| Formula | Space group | Case | Theory | Remark | Result |
|---|---|---|---|---|---|
| Cu2CdHfSe4 | I-42m | +1% uniaxial strain along [001] | r2SCAN | - | strain-induced change in total energy 0.251 meV per atom; axial stress under uniaxial loading (tensile positive) 0.355 GPa |
| 2H-WTe2 | - | uniaxial strain ε = -0.75% along [11-20] | MN12-SX | doubtful | absorption edge at α = 10 μm⁻¹ 1.684 eV |
| YTeS | No. 8 | - | PBEsol | doubtful | static dielectric constant κ 23.7 |
| C34H44 | No. 2 | under 1.5 GPa | rVV10 | doubtful: the cell isn't fully relaxed | mh* (harmonic average over directions) 5.855 m₀ |
| CrCo2Ge | No. 225 | ε_biax = -1.5% in the (110) plane | MS2 | - | DOS near EF (about ±0.2 eV) 0.377 states/eV per atom; mean Fermi velocity ⟨vF⟩ 3.498 10⁵ m/s; spin polarization near the Fermi level 99.96 %; max. atomic spin moment ms 2.009 Bohr magnetons; strain-induced change in total energy 8.106 meV per atom; mean in-plane stress (negative in compression) -7.439 GPa |
| WPdNi6 | P4/mmm | - | PBEsol | - | DOS near EF (about ±0.2 eV) 0.864 states/eV per atom |
| Ba3In2O6 | No. 139 | ε = +1.5% along [100], all other strain components zero | optB88-vdW | - | mh* (harmonic average over directions) 1.364 m₀ |
| Y4PSe2S | No. 10 | - | TPSS | - | E_form -1.99 eV per atom |
| ScGaBr6 | No. 225 | - | HSE06 | - | E_form -1.18 eV per atom |
| K4NiPdS4 | No. 12 | ε_biax = -2.4% in the (001) plane | DD-r²SCANH | - | computed lowest direct bandgap 3.087 eV |
| Mg2LuSbO6 | No. 146 | - | r2SCAN | - | mh* (harmonic average over directions) 2.831 m₀; modulus of rigidity (Hill average) 91.95 GPa; VRH Young's modulus 232.2 GPa; C11 295.4 GPa; C12 116.3 GPa |
| In3Se2S | No. 156 | - | rev-vdW-DF2 | - | E_form -0.52 eV per atom |